DFT results

compound; symmetry; case; functional; remark; isotropic part of the ¹⁷O hyperfine tensor [MHz]; uniaxial hyperfine constant b of the oxygen-17 nucleus (A∥ = a + 2b) [MHz]; oxygen-17 quadrupole coupling constant (QCC) [MHz]; Voronoi spin population of the atom [electrons]
monoclinic HfO2; P21/c; Nb on Hf's site next to interstitial N, charge -1, spin 1/2, about C1 symmetry, nucleus: O with 3 Hf at 2.14 to 2.24 Å and 1 Nb at 2.23 Å, 2.23 Å from the atom with the most spin; DD-PBE0 on HSE06 geometries; this charge is never the stable one; -0.40; -4.09; -1.02; 0.039